Q: What does r2SCAN+rVV10//rev-vdW-DF2 give for the surface reaction CH3CH(CH3)OH(ads) → CH3C(CH3)OH(ads) + H(ads) on Cp-covered Mo(110) (2.3 Cp nm⁻²) (in-plane cell area 1.75 nm²) (remark: the same calculation in rev-vdW-DF2 missed its lab check on clean surfaces' barriers; any barrier to entering the layer is left out)?
A: The energy of the transition state relative to the gas-phase reactant is 0.07 eV.

Q: What does r2SCAN+rVV10//rev-vdW-DF2 give for the surface reaction Ru(acac)3(ads) → Ru(acac)2(ads) + acac(ads) on Ru(10-15) at an initial B coverage of 10.6 nm⁻² (1.69 nm² cell, acac: acetylacetonate) (remark: the same calculation in rev-vdW-DF2 missed its lab check on clean surfaces' barriers; the surface itself rearranges; the search may have missed a lower arrangement of the layer; DFT didn't follow the whole path)?
A: The energy of the transition state relative to the gas-phase reactant is -2.93 eV.

Q: What does RPBE//rev-vdW-DF2 give for the reaction SiH3Cl* → SiH3* + Cl* on Si-terminated TaSi2(10-12) precovered with 9.2 Cl per nm² (1.53 nm² cell) (remark: the layer has a lower arrangement that the search missed; the barrier may be too high, as the path starts above the reactants' lowest state; the surface itself rearranges; counts from the reactant's rearranged layer; the top may be too high, as its layer is in a higher form than the reactant's; may include a further rebuilding of the surface; the layer is metastable)?
A: The energy of the transition state relative to the gas-phase reactant is 4.17 eV.

Task: estimate the rev-vdW-DF2 result for the dissociation of adsorbed HCOOH into adsorbed HCOO and H on CH2CHCH2-precovered Rh(211) (2.8 CH2CHCH2 per nm²) (in-plane cell area 1.07 nm²) (remark: this method missed its lab check on clean surfaces' barriers; any barrier to entering the layer is left out).
Answer: energy of the transition state relative to the gas-phase reactant -0.33 eV

Task: estimate the rev-vdW-DF2 result for the reaction Sc(acac)3* → Sc(acac)2* + acac* on Al/Sc-terminated Al3Sc(111) precovered with 3.4 C2H5 per nm² (2.03 nm² cell, acac: acetylacetonate) (remark: this method missed its lab check on clean surfaces' barriers; DFT didn't follow the whole path).
Answer: energy of the transition state relative to the gas-phase reactant -0.58 eV and energy of the transition state less that on the clean surface, both relative to the gas 1.79 eV

Q: What does optB88-vdW//rev-vdW-DF2 give for adsorbed SiH3N(CH3)2 → adsorbed SiH2N(CH3)2 + adsorbed H on Ni/Si-terminated NiSi(111) bearing 0.6 iPr-dad ligands per nm² (1.54 nm² cell, iPr-dad: 1,4-diisopropyl-1,4-diazabutadiene) (remark: the same calculation in rev-vdW-DF2 missed its lab check on clean surfaces' barriers)?
A: The energy of the transition state relative to the gas-phase reactant is -1.12 eV.

Task: estimate the RPBE//rev-vdW-DF2 result for Si3H8* → SiH3SiHSiH3* + H* over Si-terminated NiSi2(111) in the presence of 7.8 CO per nm² (in-plane cell area 1.15 nm²) (remark: the layer has a lower arrangement that the search missed; counts from the reactant's rearranged layer; the top may be too high, as its layer is in a higher form than the reactant's; the layer is metastable).
Answer: energy of the transition state relative to the gas-phase reactant 1.68 eV and energy of the transition state less that on the clean surface, both relative to the gas 0.78 eV

Task: estimate the RPBE//rev-vdW-DF2 result for MoBr4* → MoBr3* + Br* over Si-terminated tetragonal MoSi2(112) in the presence of 4.0 N(CH3)2 per nm² (in-plane cell area 1.24 nm²) (remark: the surface itself rearranges; the layer rearranges into a higher form than its reference, and a lower one may exist; the path may rise further; only an estimate, as no saddle converged).
Answer: energy of the transition state relative to the gas-phase reactant 4.10 eV